First-principles data

Calculations on Ta2WSn (Ama2) with r2SCAN-L yield an average DOS within approximately ±0.4 eV of the Fermi level of 0.504 states/eV per atom and a W3Sn–Ta3Sn mixing energy (Pm-3n endmembers as reference) of -77.74 meV/atom.
With r²SCAN, we obtain for the neutral aluminum vacancy (VAl) (4-fold site) in Al6Zn2Ni (P31m, No. 157) (calculated in a cell of 27 atoms) an average DOS within approximately ±0.4 eV of the Fermi level of 0.351 states/eV per atom.
With GGA-PBEsol, we obtain for the neutral lanthanum vacancy (VLa) in Ni9La2Si (Cmmm, No. 65) (calculated in a cell of 36 atoms) an average DOS within approximately ±0.4 eV of the Fermi level of 1.143 states/eV per atom.
With r2SCAN+D3(BJ)-ATM, we obtain for Cu2Ge (P4/nmm, No. 129) an average DOS within approximately ±0.4 eV of the Fermi level of 0.316 states/eV per atom.
Calculations on AuRh4Ti3 (R-3m, No. 166) with HSE12s yield an average DOS within approximately ±0.4 eV of the Fermi level of 0.510 states/eV per atom.
Calculations on FeV2S4 (C2/m, No. 12) with BLYP yield an average DOS within approximately ±0.4 eV of the Fermi level of 0.926 states/eV per atom, a spin polarization around the Fermi energy of -24.66 % and a maximum atom-resolved spin moment of 2.920 Bohr magnetons.
Calculations on Ir6Hf3Sc2Y (Immm, No. 71) with SG4 yield an average DOS within approximately ±0.4 eV of the Fermi level of 0.573 states/eV per atom and a ScHfIr2–YHfIr2 mixing energy (I4/mmm endmembers as reference) of 4.649 meV/atom.
With r2SCAN+SOC, we obtain for aluminum replacing indium (AlIn) in InZn3Y4 (R-3m, No. 166) (1 in every 4 substituted) an average DOS within approximately ±0.4 eV of the Fermi level of 0.692 states/eV per atom.
Calculations on Ru substituting for Zr (8-fold site) in Mn5Si3-type Zr5Si3 (P63/mcm) (10% Ru) with r²SCAN yield an average DOS within approximately ±0.4 eV of the Fermi level of 0.529 states/eV per atom.
Calculations on RuCu8Al3 (P3m1) with LDA yield an average DOS within approximately ±0.4 eV of the Fermi level of 0.359 states/eV per atom.
Calculations on silicon replacing gallium (SiGa) in θ-Ga2Cu (P4/mmm, No. 123) (25% Si-doped) with v2-sregTM yield an average DOS within approximately ±0.4 eV of the Fermi level of 0.255 states/eV per atom.
Calculations on Sn4IrPt3La2 (C222, No. 21) with GGA-PBEsol yield an average DOS within approximately ±0.4 eV of the Fermi level of 0.596 states/eV per atom.
Calculations on a neutral Co vacancy in Fe9Co2Pt (P4/mmm) (24-atom cell) with GGA-PBEsol yield an average DOS within approximately ±0.4 eV of the Fermi level of 0.819 states/eV per atom, a spin polarization around the Fermi energy of -16.73 %, a total magnetization of the cell of 52.36 Bohr magnetons and a maximum atom-resolved spin moment of 2.773 Bohr magnetons.
Calculations on NbTa2CN2 (Cm, No. 8) with MS-B86bl yield an average DOS within approximately ±0.4 eV of the Fermi level of 0.407 states/eV per atom.
Calculations on the neutral silver self-interstitial (Ag_i) in InAgRbCl6 (C2, No. 5) (calculated in a cell of 27 atoms) with GGA-PBEsol (remark: doubtful: the average over energy may be far from the value at the Fermi level itself, and can even change the other way) yield an average DOS within approximately ±0.4 eV of the Fermi level of 0.412 states/eV per atom.
Calculations on rhenium replacing indium (ReIn) in rock salt indium arsenide (Fm-3m, No. 225) (1 in every 16 substituted) with HSE (remark: doubtful) yield an average DOS within approximately ±0.4 eV of the Fermi level of 0.361 states/eV per atom.